First-principles data

DFT (r2SCAN) gives ω-Nb [P6/mmm] a real dielectric function ε1(633 nm) of -10 and a dielectric loss factor ε″ at 633 nm wavelength of 33. DFT (r2SCAN) gives tetragonal LaRuIrSi2 [I-4m2] a formation energy per atom of -1.06 eV per atom.